DFT results

tetragonal InGaAs2(100) [zincblende (110)] on a cubic GaSb(110) substrate / r2SCAN+rVV10 with HSE06 band edges / valence offset (film less substrate) -0.523 eV / conduction offset (film less substrate) -0.578 eV
ZnO/Mg0.125Cd0.0625Zn0.8125O interface on ZnO(10−10) / HSE06+SOC / electron barrier from the first layer into the second 0.0117 eV / theoretical first layer's gap 2.47 eV / theoretical second layer's gap 2.55 eV
VAs2 (No. 12) / r²SCAN / theoretical band gap 0.00 eV
wolframite-type InNbO4(110) on a cubic ZnTe(110) substrate / r2SCAN+rVV10 with HSE06 band edges / valence offset (film less substrate) -2.78 eV / conduction offset (film less substrate) 0.0502 eV